Calculated properties

r2SCAN+rVV10 predicts that the (010) facet of TiRuO₄ in Cmmm (13.2 Å film) (remark: doubtful: it includes the strain energy of another functional's geometry) has a surface energy of 0.9 J/m2.
DFT (r2SCAN) predicts that the (11-20) facet of TaVC in P3m1 (4.5 Å film) (remark: doubtful: it includes the strain energy of another functional's geometry) has a surface energy of 3.5 J/m2.
PBE+D3(BJ) gives the (11-20) facet of ordered In₀.₄Al₀.₆P₀.₄As₀.₆ in R3m (8.1 Å film) (remark: doubtful: it includes the strain energy of another functional's geometry) a surface energy of 0.8 J/m2.
DFT (PBEsol) predicts that the (110) facet of CuScSe₂ in I-42d (4.0 Å film) has a surface energy of 0.3 J/m2.
PET-OMat-S (machine-learned potential) gives the (11-20) surface of HfTaN2 in P-6m2 (4.6 Å film) a surface energy of 2.1 J/m2.
DFT (PBEsol) predicts that the (100) facet of Hf₆CN₅ in C2/m (13.5 Å film) has a surface energy of 1.6 J/m2.
vdW-DF-cx gives the (010) facet of Ta₂O₅ in Cmmm (6.6 Å film) (remark: doubtful: it includes the strain energy of another functional's geometry) a surface energy of 1.0 J/m2.
MEAM (force field) predicts that the (010) surface of MnFe3 in C2/m (7.2 Å film) has a surface energy of 2.1 J/m2.
DFT (PBEsol) gives the (010) facet of orthorhombic PdSi (5.1 Å film) a surface energy of 1.5 J/m2.
PBE+D3 predicts that the (11-20) facet of ordered HgS₀.₅Se₀.₅ in P3m1 (6.4 Å film) (remark: doubtful: it includes the strain energy of another functional's geometry) has a surface energy of 0.3 J/m2.
PBE+D3 predicts that the (11-20) facet of In₂AlSb₂As in P3m1 (8.9 Å film) (remark: doubtful: it includes the strain energy of another functional's geometry) has a surface energy of 0.6 J/m2.
revPBE gives the (110) facet of InSb (4.7 Å film) (remark: doubtful: it includes the strain energy of another functional's geometry) a surface energy of 0.2 J/m2.
RPBE gives the (11-20) facet of beta-CuCl (7.4 Å film) a surface energy of 0.0 J/m2.
DFT (r2SCAN) predicts that the (11-20) facet of TaSiC₂ in R3m (4.8 Å film) (remark: doubtful: it includes the strain energy of another functional's geometry) has a surface energy of 2.1 J/m2.
DFT (PBE) gives the (101) facet of CoNiSi₄ in P4/mmm (6.2 Å film) a surface energy of 1.2 J/m2.
DFT (r2SCAN) predicts that the (110) facet of LiPd₂Sn in Fm-3m (9.0 Å film) (remark: doubtful: it includes the strain energy of another functional's geometry) has a surface energy of 0.9 J/m2.